Compound & Symmetry & Case & Method & Volume [Å³/atom] \\
\hline
BaxPb1−xTiO3 (x = 0.762) & P4mm & random alloy & r2SCAN & 13 \\
LixAg1−xTaO3 (x = 0.25) & R3c & random alloy & r2SCAN & 12 \\
PbTe1−xSx (x = 0.743) & Fm-3m & random alloy & r2SCAN+rVV10 & 28 \\
Ti5Ge0.75Si2.25 & P6_3/mcm & random alloy & r2SCAN & 16 \\